DFT results

CH3C(C)CC(CH)CH2(ads) → CH2C(C)CC(CH)CH2(ads) + H(ads) on the Ru(10-15) surface was studied in optB88-vdW//rev-vdW-DF2 (remark: not checked against measurements), where its ΔrE for separately adsorbed species equals -0.41 eV.
the splitting of surface-bound Si2H6 into 2 surface-bound SiH3 fragments on rhodium(111) with a pre-existing chlorine coverage of 4.0 atoms per nm² (slab cell with a surface area of 1.01 nm²) was studied in RPBE//rev-vdW-DF2 (remark: not checked against measurements; it may split as it lands; an adsorbed state may be short-lived), where its ΔrE for separately adsorbed species equals -2.64 eV.
The reaction O-H* + Ru(cymene)(chd) → O-Ru(chd)(cymene·H)* (Ru(cymene)(chd) = (1,3-cyclohexadiene)(p-cymene)ruthenium) on β-Si3N4(0001) surface with OH and NH densities of 6.0 and 6.0 nm⁻², respectively (in-plane cell area 1.50 nm²) was studied in optB88-vdW//r2SCAN+rVV10 (remark: not checked against measurements; the slab has a lower form), where its adsorbed-product state energy with respect to the isolated reactants (with annealing of the surface) equals -0.36 eV.
Within r2SCAN+rVV10, the reaction HexSH → C6H13S* + H* (by S-H scission; HexSH = hexanethiol) on amorphous HfO2 with 6.7 OH per nm² (1.19 nm² cell) (remark: not checked against measurements; one patch of a glass that a learned potential made; other bonds change too) is found to have a ΔE, separated reactants → adsorbed products of -0.99 eV.
Within rev-vdW-DF2//r2SCAN+rVV10, the reaction Hf(NMe2)4 → Hf(NMe2)3* + NMe2* (dissociative adsorption) on bare GaN(10-10) (0.99 nm² cell) (remark: not checked against measurements; other bonds change too) is found to have an energy of the product relative to the separated reactants of -3.75 eV.
Within rev-vdW-DF2, BBB(ads) → B2(ads) + B(ads) on the Mo(321) surface (remark: not checked against measurements) is found to have a ΔrE for separately adsorbed species of 0.59 eV.
The reaction OH* + EtSH → SEt* + H2O (surface group's replacement) on bixbyite Y2O3(111) with a bridging hydroxyl coverage of 3.1 OH/nm² (in-plane supercell area 1.94 nm²) was studied in ωB97M-V//r2SCAN+rVV10 (remark: not checked against measurements; the product isn't quite the equation's), where its reaction energy after desorption of the gaseous product, relative to the separated reactants equals -0.25 eV, its reaction energy from separated reactants to adsorbed products, before desorption equals -0.75 eV and its energy of desorption of the gaseous product equals 0.50 eV.
The reaction O-SiHCl2* + NH2 → O-SiCl2* + NH3 (hydrogen abstraction by a radical; following O-H* + SiHCl3 → O-SiHCl2* + HCl; the grafted Si is bonded to one O of the surface) on (101)-oriented alpha-cristobalite SiO2 with a silanol number of 4.9 OH/nm2 (all single silanols) (A_cell = 1.63 nm²) was studied in HSE06-D3(BJ)//r2SCAN+rVV10 (remark: not checked against measurements), where its ΔE from infinitely separated reactants to infinitely separated products equals -0.82 eV, its reaction energy from isolated reactants to adsorbed products (before desorption) equals -0.91 eV and its volatile by-product desorption energy equals 0.09 eV.